Simulation summary

crystal & symmetry & system & theory & specific surface energy [J/m²] \\
\hline
CoAsO$_4$ & Imma & (110) slab, 6.0 Å thin film & GGA-PBEsol & 1.0 \\